Crystal; Case; Method; Remark; Enthalpy minus the summed enthalpies of the isolated reactants, all at 298 K [kJ/mol]
entrance-channel complex of the gas-phase InCl₃ + H₂O₂ → In(OOH)Cl₂ + HCl protolysis; calculated as a singlet; PBE0-D3(BJ)//ωB97X-D3(BJ); not checked against measurements; -70.6
intermediate of the gas-phase silylation Rh(Me-amd)(CO)2 + Si2H6 → Rh(SiH3)(CO)2 + SiH3N(C(CH3)(NCH3))(CH3); "singlet, whose only reacting bonds are the old Rh-N and the new Rh-Si; Me-amd: N,N'-dimethylacetamidinate"; ωB97M-V//ωB97X-D3(BJ); not checked against measurements; -67.8
reactant adduct in the vapor-phase ligand-exchange step RuCl₂(CO)₃ + Al(CH₃)₃ → Ru(CH₃)Cl(CO)₃ + Al(CH₃)₂Cl; calculated as a singlet; PW6B95-D3(BJ)//ωB97X-D3(BJ); not checked against measurements; -53.2
the reactant complex of the gas-phase protolysis Pt(CH3)2(cod) + (CH3)2NNH2 → Pt(CH3N(CH3)NH)(CH3)(cod) + CH4; "singlet; cod: 1,5-cyclooctadiene"; PBE0-D3(BJ)//ωB97X-D3(BJ); not checked against measurements; -29.0
the product complex of the gas-phase ligand exchange InF3 + SnCl4 → InClF2 + SnCl3F; singlet; ωB97M-V//ωB97X-D3(BJ); not checked against measurements; -146.3
reactant complex of the gas-phase ligand exchange TiCpCl3 + AlH3 → TiHCl3 + AlH2Cp; calculated as a singlet; PW6B95-D3(BJ)//ωB97X-D3(BJ); not checked against measurements; -98.4
reactant adduct in the vapor-phase ligand-exchange step SiH₂ClCH₃ + AlH₃ → SiH₃Cl + AlH₂(CH₃); calculated as a singlet; ωB97M-V//ωB97X-D3(BJ); not checked against measurements; -38.5
reactant complex of the gas-phase ligand exchange Ti(N(CH3)2)2Cl2 + BH3 → TiH(N(CH3)2)2Cl + BH2Cl; calculated as a singlet; PW6B95-D3(BJ)//ωB97X-D3(BJ); not checked against measurements; -38.1
entrance-channel complex of the gas-phase TaCl₂F₃ + HCl → TaCl₃F₂ + HF protolysis; calculated as a singlet; r2SCAN-D4//ωB97X-D3(BJ); not checked against measurements; -21.6
entrance-channel complex of the gas-phase Ti(OH)₃F + H₂O → Ti(OH)₄ + HF protolysis; calculated as a singlet; PBE0-D3(BJ)//ωB97X-D3(BJ); not checked against measurements; -32.7
reactant complex of the gas-phase abstraction Ni(tmeda)Cl2 + O → Ni(CH3N(CH2)CH2CH2N(CH3)CH3)Cl2 + OH; "triplet; tmeda: tetramethylethylenediamine"; PW6B95-D3(BJ)//ωB97X-D3(BJ); "not checked against measurements; spin-contaminated"; -84.4
the reactant complex of the gas-phase protolysis ZrCl4 + HN(CH3)2 → Zr(N(CH3)2)Cl3 + HCl; singlet; PW6B95-D3(BJ)//ωB97X-D3(BJ); not checked against measurements; -101.4
the reactant complex of the gas-phase ligand exchange MoF5 + SiH(CH3)3 → MoHF4 + SiF(CH3)3; doublet; PW6B95-D3(BJ)//ωB97X-D3(BJ); not checked against measurements; -54.4
entrance-channel complex of the gas-phase HfI₄ + CH₃CH₂OH → Hf(CH₃CH₂O)I₃ + HI protolysis; calculated as a singlet; PBE0-D3(BJ)//ωB97X-D3(BJ); not checked against measurements; -76.2
product complex of the gas-phase protolysis MoHCp(CO)3 + HI → MoHI(CO)3 + CpH; calculated as a singlet; PW6B95-D3(BJ)//ωB97X-D3(BJ); not checked against measurements; 26.9
reaction intermediate of Rh(CH₃)₃F₃ + Al(CH₃)₃ → Rh(CH₃)₄F₂ + Al(CH₃)₂F (ligand exchange, gas phase); doublet, whose only reacting bonds are the old Rh-F and the new Al-F; r2SCAN-D4//ωB97X-D3(BJ); "not checked against measurements; a species has a lower, rearranged form"; -288.0
reactant complex of the gas-phase reaction MoH2Cp2 + SiF(OSiH3)3 → MoH2CpF + Si(OSiH3)3(cyclo[CHCHCHCHCH]); "singlet; second reactant: a molecular model of a fluoride; surface modeled: silica"; r2SCAN-D4//ωB97X-D3(BJ); not checked against measurements; -30.2
the product complex of the gas-phase protolysis Hf(N(CH3)2)3Cp + HCl → Hf(N(CH3)2)2CpCl + HN(CH3)2; singlet; PBE0-D3(BJ)//ωB97X-D3(BJ); not checked against measurements; -151.2
NiCl₂·(CH₃)₂NNH₂ reactant complex preceding gas-phase protolysis to Ni(CH₃N(CH₃)NH)Cl + HCl; multiplicity = 3; PBE0-D3(BJ)//ωB97X-D3(BJ); not checked against measurements; -134.3
reactant complex of the gas-phase abstraction Cu(P(CH3)3)(acac) + O → Cu(CH3C(O)CHC(CH2)O)(P(CH3)3) + OH; "triplet; acac: acetylacetonate"; ωB97M-V//ωB97X-D3(BJ); not checked against measurements; -160.1
the reactant complex of the gas-phase ligand exchange YCp3 + AlCl3 → YCp2Cl + AlCpCl2; singlet; PW6B95-D3(BJ)//ωB97X-D3(BJ); not checked against measurements; -90.9
reactant adduct in the vapor-phase ligand-exchange step Al(CH₃)₂Cl + SiCl(CH₃)₃ → Al(CH₃)Cl₂ + Si(CH₃)₄; calculated as a singlet; PBE0-D3(BJ)//ωB97X-D3(BJ); not checked against measurements; -49.3
reactant adduct in the vapor-phase ligand-exchange step TaH₃Cl₂ + SiH₄ → TaH₄Cl + SiH₃Cl; calculated as a singlet; PBE0-D3(BJ)//ωB97X-D3(BJ); not checked against measurements; -14.8
the product complex of the gas-phase abstraction ZrF4 + SiCl3 → ZrF3 + SiCl3F; doublet; r2SCAN-D4//ωB97X-D3(BJ); not checked against measurements; -18.9
post-reactive complex in the gas-phase reaction of Ta(CH₃O)₃(OH)₂ with H₂O to give Ta(CH₃O)₂(OH)₃ and CH₃OH; calculated as a singlet; PW6B95-D3(BJ)//ωB97X-D3(BJ); not checked against measurements; -36.7
the reactant complex of the gas-phase ligand exchange Mo(CH3)3F3 + Al(CH3)3 → Mo(CH3)4F2 + Al(CH3)2F; singlet; r2SCAN-D4//ωB97X-D3(BJ); not checked against measurements; -65.3
entrance-channel complex of the gas-phase MoO₂(OH)Br + H₂O → MoO₂(OH)₂ + HBr protolysis; calculated as a singlet; ωB97M-V//ωB97X-D3(BJ); not checked against measurements; -38.7
entrance-channel complex of the gas-phase Al(C₂H₅)(OH)₂ + H₂O → Al(OH)₃ + C₂H₆ protolysis; calculated as a singlet; PW6B95-D3(BJ)//ωB97X-D3(BJ); not checked against measurements; -77.1
entrance-channel complex of the gas-phase Nb(OH)₂F₃ + H₂O → Nb(OH)₃F₂ + HF protolysis; calculated as a singlet; PBE0-D3(BJ)//ωB97X-D3(BJ); not checked against measurements; -59.2
reactant adduct in the vapor-phase ligand-exchange step TiH₃I + SiH₄ → TiH₄ + SiH₃I; calculated as a singlet; r2SCAN-D4//ωB97X-D3(BJ); not checked against measurements; -46.1
the reactant complex of the gas-phase oxidative addition TaHCp2 + Si2H6 → TaH(SiH3)2Cp2; triplet; ωB97M-V//ωB97X-D3(BJ); "not checked against measurements; strong spin-orbit coupling is left out"; -14.5
reactant-complex minimum on the gas-phase potential energy surface for the protolysis InF₃ + (CH₃)₂NNH₂ → In(CH₃N(CH₃)NH)F₂ + HF; calculated as a singlet; r2SCAN-D4//ωB97X-D3(BJ); not checked against measurements; -158.7